DFT results

HISS predicts that N on O's site in amorphous In-Ga oxide (In:Ga = 2:1) (at an O site originally bonded to Ga at 1.92 Å, Ga at 1.93 Å, In at 2.12 Å, In at 2.17 Å, Fermi level at the conduction band minimum, against ½N2 and ½O2) (remark: a learned potential made the glass; not checked against measurements, and a related check on crystals missed; one site in one model) has a formation energy in charge state +1 of 6.22 eV and a formation energy in charge state -1 of 3.66 eV.
HSE06 (relaxed in HSE06) predicts that O_i defect in amorphous In-Ga-Zn oxide, cation ratio In:Ga:Zn = 5:1:6 (at a site where it rests at charge 0 as a peroxide ion, with O bonded to In at 2.20 Å, In at 2.28 Å, In at 2.55 Å, and O bonded to In at 2.23 Å, In at 2.28 Å, Zn at 2.40 Å, Fermi level at the conduction band minimum, against ½O2) (remark: a learned potential made the glass; not checked against measurements, and a related check on crystals missed; one site in one model) has a formation energy in charge state 0 of 0.78 eV and a formation energy in charge state -1 of 0.79 eV.